Calculated properties

formula; symmetry; case; functional; remark; result; measured
In2Sc3N5; C2/m; -; PBEsol; -; volume 11.7 Å³/atom; -
Mg2 P3 Sb1 Sn2; C2, No. 5; -; r²SCAN; -; formation energy -0.34 eV/atom; -
In1 Na1 O4 Si1; I-4, No. 82; -; PBEsol; -; "shear modulus (Hill average) 19.41 GPa; Young's modulus (Hill average) 51.02 GPa; elastic constant C11 66.94 GPa; elastic constant C12 33.07 GPa; elastic constant C13 38.33 GPa"; -
MoMnAl; I4mm; -; HISS; -; elastic Debye temperature 598.0 K; -
palladium dioxide; P-3m1, No. 164; -; DD-PBE0; -; computed smallest direct gap 2.579 eV; -
Ti2Mo3WC3; P3m1; -; r²SCAN; -; computed band gap 0.00 eV; -
NiBi2; C2/m; +0.8% uniaxial strain along [001]; r²SCAN; -; "lattice constant a 13.00 Å; lattice constant b 4.050 Å; lattice constant c 5.606 Å; density 10.90 g/cm³; mean distance to the nearest neighbour 2.680 Å; shortest distance from Bi to its first shell of neighbours 2.712 Å"; -
Au1 I2 Li4 N1; Immm, No. 71; -; r²SCAN; "doubtful: two programs disagree under PBEsol; without LO-TO splitting"; highest zone-center phonon frequency 633 cm-1; -
Na2CaHfTe4 (sodium calcium hafnium telluride); P2/m, No. 10; -2.4% biaxial strain in (001), no Poisson relaxation; HSE06; -; computed band gap 0.67 eV; -
rocksaline MgMoN2; -; +1.6% [11-20] uniaxial strain; HSE06; -; computed band gap 1.16 eV; -
As4 Be1 Pb1 Sn1 Zn1; I-4, No. 82; -; HSE06; -; formation energy -0.18 eV/atom; -
Br1 Ga1 I2; C2/m, No. 12; -; rVV10; -; mean electron effective mass 0.41 m_e; -
Mg5InAl; P4/mmm; -; r²SCAN; -; phonon-limited resistivity at 300 K 9.4 μΩ cm; -
S1 Se1 Zn2; I-42d, No. 122; +1% biaxial strain in (110), no Poisson relaxation; HSE06; -; "computed smallest direct gap 2.664 eV; energy relative to the unstrained cell 2.127 meV/atom; mean in-plane stress, positive in tension 1.551 GPa"; -
HfPtS4; P-3m1; +2% biaxial strain in the (0001) plane; HSE06+D3; -; strain normal to the (0001) plane -1.527 %; -
Cd2 Pb2 S3 Te1; Pm, No. 6; -; vdW-DF3-opt1; -; mean electron effective mass 0.24 m_e; -
LuCuSe2; C2/m; -; LDA; -; computed smallest direct gap 0.960 eV; -
vanadium ditelluride; P-3m1, No. 164; -; HSE06; doubtful: it includes the strain energy of another functional's geometry; formation energy -0.55 eV/atom; -
N2 Sc4 Se1 Sn1; P-6m2, No. 187; -; MACE-MPA-0 (machine-learned potential); -; bulk modulus 112 GPa; -
In2 Se2 Te2 Zn1; C2, No. 5; -; TASK; -; mean electron effective mass 0.20 m_e; -
Zn2Cu; P4/nmm; -3.6% biaxial strain in the (001) plane; PBEsol; -; lowest optical phonon at the zone centre (negative if imaginary) 72.02 cm⁻¹; -
CaCuO2; P4/mmm; -0.8% biaxial strain in the (110) plane; r²SCAN; -; "lattice constant a 3.824 Å; lattice constant c 3.139 Å; density 4.906 g/cm³; mean distance to the nearest neighbour 2.053 Å; shortest distance from Cu to its first shell of neighbours 1.912 Å; longest distance from Cu to its first shell of neighbours 1.912 Å"; unstrained CaCuO2 (tetragonal, P4/mmm): a = 3.85, c = 3.16 Å
gallium vanadate; Fd-3m, No. 227; -; HSE06; -; "computed smallest direct gap 4.930 eV; hole mass (harmonic mean over directions) 1.785 m_e; shear modulus (Hill average) 51.46 GPa; Young's modulus (Hill average) 142.1 GPa; elastic constant C11 306.9 GPa; elastic constant C12 99.82 GPa"; -
ZnWO4; I41/a; -; r²SCAN; -; static dielectric constant 20.4; ZnWO4 (P2/c): static permittivity = 16.6